Simulation summary

| formula | functional | remark | result |
|---|---|---|---|
| Au(111) coating on rutile-type ZnF2(110) | r²SCAN+rVV10 | this method failed a lab check: a work of adhesion's change between two substrates | work of separation 0.52 J/m²; work of adhesion (at most twice the metal's surface energy) 0.52 J/m²; contact angle 125 degrees |
| TiN(100) [Fm-3m] grown on ZrSiO4(110) [I41/amd] | r²SCAN+rVV10 | this method failed a lab check: work of separation | work of separation 1.07 J/m² |
| AlNbO4(20-1) [C2/m]/Te(10-10) [P3121] stack | r²SCAN+rVV10 with HSE06 band edges | - | valence offset (film less substrate) -1.85 eV; conduction offset (film less substrate) 2.86 eV |
| CaSi/Si(001), with interfacial Bi | r2SCAN | - | interface energy 0.56 J/m² |
| Th3N4(0001) [R-3m] grown on MgCN2(01-12) [R-3m] | r²SCAN+rVV10 | - | work of separation 0.88 J/m²; shortest distance across 2.21 Å; interface dipole -0.05 eV |
| In(101) [I4/mmm] contact to AgInS2(101) [I-42d] | r²SCAN+rVV10 with HSE06 band edges | this method failed a lab check: a barrier's change between two metals on one substrate | electron barrier 0.17 eV; hole barrier 1.28 eV |
| a-P0.6Ti0.4O2.3/GaN gate stack | r2SCAN | a learned potential made the glass | insulator density 2.350 g/cm³; insulator's optical permittivity 2.706 |
| Pm-3m NiAl(110) on Fm-3m PbS(100) | r²SCAN+rVV10 | - | shortest distance across 2.45 Å; interface dipole 0.83 eV |
| F-43m GaN(100) on Fm-3m PbPo(100) | r²SCAN+rVV10 | - | work of separation 1.87 J/m²; shortest distance across 2.39 Å; interface dipole -0.57 eV |
| Gd/InAlP2(110) | r²SCAN with HSE06 band edges | this method failed a lab check: a barrier's change between two contacts on one III–V crystal; this method failed a lab check: a barrier's change between two nitrides or other such compounds on Si or Ge; 4f levels left out | electron barrier 0.94 eV; hole barrier 1.29 eV |
| Ni(100) [Fm-3m] grown on Sr3SiO(010) [Pnma] | r²SCAN+rVV10 | - | shortest distance across 2.00 Å; interface dipole 2.42 eV |
| F-43m CdTe(110) on P212121 GeF2(011) | r²SCAN+rVV10 with HSE06 band edges | - | valence offset (film less substrate) 2.16 eV; conduction offset (film less substrate) -1.69 eV |